First-principles data

Task: estimate the r2SCAN with spin–orbit coupling result for tetragonal La₃Cu₄P₄O₂ [#139] (after r2SCAN structural relaxation).
Answer: specific Sharvin conductance, (001) plane 0.0605 ×10¹⁵ S/m², specific Sharvin conductance, (100) plane 0.283 ×10¹⁵ S/m², specific Sharvin conductance, (110) plane 0.248 ×10¹⁵ S/m², specific Sharvin conductance, (101) plane 0.281 ×10¹⁵ S/m² and specific Sharvin conductance, (111) plane 0.247 ×10¹⁵ S/m²

Task: estimate the r2SCAN+rVV10 result for the etch step (*Si)SiF3 + HCl(g) → *SiH + SiClF3(g) (HCl breaking the last Si-Si back bond; once the site has reacted with 2 HF) on dimer-reconstructed Si(100)-(2×1) surface with each dimer atom capped by one H (1.18 nm² supercell) (remark: not checked against measurements; other bonds change too).
Answer: reaction energy from the separated reactants to the adsorbed products, before desorption -0.35 eV

Task: estimate the HSE06 on r2SCAN geometries result for an O atom (bonded to 4 In; to 3 In without the defect; 2.53 Å from the defect) at an O vacancy holding one H (charge +1; as H on metal; the missing O was bonded to 4 In; nearest metals In at 2.2 Å, In at 2.3 Å, In at 2.5 Å, In at 2.7 Å and Zn at 2.9 Å) in In-Zn-O in the amorphous phase (In:Zn at. ratio 5:1) (remark: such values missed their lab check; a learned potential made the glass).
Answer: ¹⁷O quadrupole coupling constant (C_Q) 3.23 MHz

Q: What does ωB97X-D3(BJ) give for the insertion reaction TaF₅ + SiF₂ → Ta(SiF₃)F₄ in the gas phase?
A: The bond length r(Ta–F) (reactant 1, reacting bond) is 1.85 Å, the Ta–F Mayer bond order in the first reactant (reacting bond) is 1.07 and the Ta Hirshfeld charge (first reactant) is 1.04 e.